Within DFT-r2SCAN, Ba2SrMgSi2O8 [P-3m1] is found to have a magnetic moment of 0.00 μB per atom.

Within DFT-r2SCAN, CeO₄Sr₂ [Pbam] is found to have a magnetic moment of 0.00 μB per atom.

Nd₃Ni₆Si₂ [Im-3m] was studied in DFT-r2SCAN (remark: 4f moments left out), where its magnetic moment equals 0.00 μB per atom.

Ba₇CsIr₁₂O₃₈ [P1] was studied in DFT-r2SCAN (remark: the magnetic order is undecided), where its magnetic moment equals 0.00 μB per atom.

Hf12C8Sb9 [R-3m] was studied in DFT-r2SCAN, where its magnetic moment equals 0.00 μB per atom.

Within r²SCAN+rVV10, GeSi₂ [Pbam] is found to have a magnetic moment of 0.00 μB per atom.

Within DFT-r2SCAN, Sc2CF [I41/amd] is found to have a magnetic moment of 0.00 μB per atom.

NiO₄Sr₂ [Pbam] was studied in DFT-r2SCAN, where its magnetic moment equals 0.00 μB per atom.

O₄Pb₃ [P-42₁c] was studied in DFT-r2SCAN, where its magnetic moment equals 0.00 μB per atom.

Within DFT-r2SCAN, PtSiTh [I4₁md] is found to have a magnetic moment of 0.00 μB per atom.

NaSiBO4 [Cc] was studied in DFT-r2SCAN, where its magnetic moment equals 0.00 μB per atom.

Ba₄CuSi₁₉Zn₃ [R3c] was studied in DFT-r2SCAN, where its magnetic moment equals 0.00 μB per atom.

Within DFT-r2SCAN, Sr2TaN3 [Cmc21] is found to have a magnetic moment of 0.00 μB per atom.

Within DFT-r2SCAN, Ba4AgTa3O12 [R-3m] is found to have a magnetic moment of 0.00 μB per atom.

Within DFT-r2SCAN, Hg₂NiPt₂ [I4/mmm] is found to have a magnetic moment of 0.00 μB per atom.

Within DFT-r2SCAN, Cr₃NNb₃ [Fd-3m] is found to have a magnetic moment of 0.10 μB per atom.

BCa₂GaO₅ [Ima2] was studied in DFT-r2SCAN, where its magnetic moment equals 0.00 μB per atom.

Sn2GeO6 [Pnnm] was studied in DFT-r2SCAN, where its magnetic moment equals 0.00 μB per atom.

AlGa₂Zr [I-4m2] was studied in DFT-r2SCAN, where its magnetic moment equals 0.00 μB per atom.

BaNb2O6 [C2221] was studied in DFT-r2SCAN, where its magnetic moment equals 0.00 μB per atom.

Within r²SCAN+rVV10, TiNb12Se25 [R3m] (remark: the magnetic order is undecided) is found to have a magnetic moment of 0.10 μB per atom.

Within DFT-r2SCAN, Fe₂MnSiTi₂ [Cmcm] is found to have a magnetic moment of 0.64 μB per atom.

BiGaO₄ [Cmmm] was studied in DFT-r2SCAN, where its magnetic moment equals 0.00 μB per atom.

Within DFT-r2SCAN, NaCuHfSe3 [P21/m] is found to have a magnetic moment of 0.00 μB per atom.